{"compound": "Ni16Y6Ge7", "space_group": "Fm-3m, no. 225", "system": "interstitial hydrogen", "method": "r2SCAN", "change in total magnetic moment of the cell on adding one H atom [μ_B]": 0.00}
{"compound": "InMg5Sb4", "space_group": "P-3m1, no. 164", "system": "interstitial hydrogen", "method": "r2SCAN", "change in total magnetic moment of the cell on adding one H atom [μ_B]": 0.00}
{"compound": "BiTbTe", "space_group": "P4/nmm, no. 129", "system": "interstitial hydrogen", "method": "r2SCAN+rVV10", "remark": "4f moments left out", "change in total magnetic moment of the cell on adding one H atom [μ_B]": 0.00}
{"compound": "ZnIr2Ru3Si4", "space_group": "C2/m, no. 12", "system": "interstitial hydrogen", "method": "r2SCAN", "change in total magnetic moment of the cell on adding one H atom [μ_B]": 0.00}
{"compound": "TiWC2", "space_group": "I41/amd", "system": "interstitial H", "method": "r2SCAN", "change in total magnetic moment of the cell on adding one H atom [μ_B]": 0.00}
{"compound": "ZrAs2", "space_group": "Pnma", "system": "interstitial H", "method": "r2SCAN", "change in total magnetic moment of the cell on adding one H atom [μ_B]": 0.00}
{"compound": "CoOs3As8", "space_group": "C2/m", "system": "interstitial H", "method": "r2SCAN", "change in total magnetic moment of the cell on adding one H atom [μ_B]": -1}
{"compound": "ScNiGa2", "space_group": "Cmcm", "system": "interstitial H", "method": "r2SCAN", "change in total magnetic moment of the cell on adding one H atom [μ_B]": 0.00}
{"compound": "gamma-Si3N4", "space_group": "Fd-3m, no. 227", "system": "interstitial hydrogen", "method": "r2SCAN", "change in total magnetic moment of the cell on adding one H atom [μ_B]": 0.98}
{"compound": "HfAs2", "space_group": "Pnnm, no. 58", "system": "interstitial hydrogen", "method": "r2SCAN", "change in total magnetic moment of the cell on adding one H atom [μ_B]": 0.00}
{"compound": "Ni4GeAs3", "space_group": "P6_3/mmc, no. 194", "system": "interstitial hydrogen", "method": "r2SCAN", "change in total magnetic moment of the cell on adding one H atom [μ_B]": 0.00}
{"compound": "half-Heusler PtHfGe", "system": "interstitial hydrogen", "method": "r2SCAN", "change in total magnetic moment of the cell on adding one H atom [μ_B]": 0.00}
{"compound": "Sn2CaSb2", "space_group": "R-3m, no. 166", "system": "interstitial hydrogen", "method": "r2SCAN", "change in total magnetic moment of the cell on adding one H atom [μ_B]": 0.00}
{"compound": "ZnNiAs", "space_group": "F-43m, no. 216", "system": "interstitial hydrogen", "method": "revTPSS", "change in total magnetic moment of the cell on adding one H atom [μ_B]": 0.00}
{"compound": "ReTiC2", "space_group": "P6_3/mmc, no. 194", "system": "interstitial hydrogen", "method": "r2SCAN", "change in total magnetic moment of the cell on adding one H atom [μ_B]": 0.00}
{"compound": "In3Au2", "space_group": "P6_3/mmc, no. 194", "system": "interstitial hydrogen", "method": "r2SCAN", "change in total magnetic moment of the cell on adding one H atom [μ_B]": 0.00}